First-principles data

* diniobium nitride (Nb2N) [P-31m, #162], manganese diffusion via vacancies, replacing niobium, with a niobium-site vacancy as its partner: optB86b-vdW on r2SCAN geometries magnetic moment of Mn (at the transition state) 1.37 μB
* TiB2 [P6/mmm], Mn migration by the vacancy mechanism, on Ti's site, paired with a vacancy of Ti: PBEsol on r2SCAN geometries magnetic moment of Mn (at the transition state) 1.50 μB
* aluminum (Al) [Fm-3m, #225], Mn-Ti complex formed by replacing two Al atoms with one Mn and one Ti, cell with 108 lattice sites, actual separation 3.92 Å, nominal site separation 3.99 Å, 4 mutual host neighbours: r²SCAN magnetic moment of Mn 3.31 μB, magnetic moment of Ti 0.06 μB